Crystal	Space group	Method	Result
cubic perovskite CsCaF₃	Pm3̄m	GW (G0W0 from r²SCAN)	calculated band-gap energy 11.29 eV
MgFeH4	Cmcm	r²SCAN	atomic volume 7.0 Å³/atom